First-principles data

CoWO3(CO3) (space group Pc) was studied in r²SCAN+U+rVV10, where its magnetization M equals 0.00 μ_B/atom. Within r²SCAN, MgS (space group I4cm) is found to have a magnetization M of 0.00 μ_B/atom. Within r²SCAN+U+rVV10, Cl4 O1 V2 (space group #59) is found to have a magnetization M of 0.00 μ_B/atom. Within r²SCAN, Na2YbMgS3 (space group Pnma) is found to have a magnetization M of 0.00 μ_B/atom. O1 S2 V2 (space group #139) was studied in r²SCAN+D4, where its magnetization M equals 0.00 μ_B/atom. Ag3 Si1 Zr1 (space group #12) was studied in r²SCAN, where its magnetization M equals 0.00 μ_B/atom. Within r²SCAN, C1 Mn4 Os1 Ru1 Zn2 (space group #47) is found to have a magnetization M of 1.49 μ_B/atom. In1 N5 Zr3 (space group #8) was studied in r²SCAN, where its magnetization M equals 0.00 μ_B/atom. Co1 Cu2 O5 Sc1 (space group #2) was studied in r²SCAN+U, where its magnetization M equals 0.00 μ_B/atom. Within r²SCAN, Cs3 I1 O3 Te1 (space group #143) is found to have a magnetization M of 0.00 μ_B/atom. Cr1 Si2 (space group #70) was studied in r²SCAN, where its magnetization M equals 0.00 μ_B/atom. Within PBEsol, Co2 Y2 Zr1 (space group #127) is found to have a magnetization M of 0.00 μ_B/atom. Within r²SCAN, Cu2 Sb1 (space group #129) is found to have a magnetization M of 0.00 μ_B/atom. Ga1 Hg5 O1 P2 (space group #2) was studied in r²SCAN+rVV10, where its magnetization M equals 0.00 μ_B/atom. Fe1 O4 V1 (space group #82) was studied in r²SCAN+U, where its magnetization M equals 0.00 μ_B/atom. GdZrO4 (space group P-1) was studied in r²SCAN, where its magnetization M equals 0.03 μ_B/atom.